BaMgCuAs2 (I-4m2, No. 119), point defect V_Cu (q = 0), 25-atom simulation cell
functional: mTASK
density of states within about 0.4 eV of the Fermi level: 0.498 states/eV per atom

rock-salt PuP, point defect S_P, 1 out of 16
functional: GGA-PBEsol
density of states within about 0.4 eV of the Fermi level: 2.855 states/eV per atom
spin polarisation near the Fermi level: 93.54 %
net spin moment of the cell: 79.13 μB
largest spin moment on one atom: 4.555 μB

VCo2NiSi5(11-20) surface (P3m1, No. 156), 5.6 Å slab
functional: r²SCAN
remark: doubtful: the cells may differ in a second way, such as a distortion that only some of them made, so their differences needn't come from the stated change
surface energy: 2.10 J/m²

2H epsilon-GaSe, point defect Ir_Se (site 2 of 2), dopant: Ir, 25%
functional: HSE06+D3(BJ)
remark: doubtful
largest spin moment on one atom: 0.829 μB

YbGa2Al2 (I4/mmm, No. 139)
functional: r2SCAN+SOC
density of states within about 0.4 eV of the Fermi level: 1.666 states/eV per atom

Ba5Ca (Amm2), (010) surface, 8.5 Å film
functional: r²SCAN
remark: doubtful: the cells may differ in a second way, such as a distortion that only some of them made, so their differences needn't come from the stated change
surface energy: 0.35 J/m²

InGa4NAs4 (Cm), neutral In-on-Ga antisite (site 3 of 4), 30-atom cell, from the pure elements
functional: PET-OMat-S (machine-learned potential)
formation energy: 0.50 eV

MgRuGa, (110) film, roughly 14 Å in thickness, outermost Ga sites occupied by Sn
functional: HSE06
density of states within about 0.2 eV of the Fermi level: 0.459 states/eV per atom